DFT results

1. beta1-Cu3Al (Fm-3m), +1.6% biaxial strain in the (001) plane: EAM (force field) lowest optical phonon frequency at Γ (imaginary shown as negative) 194.5 cm⁻¹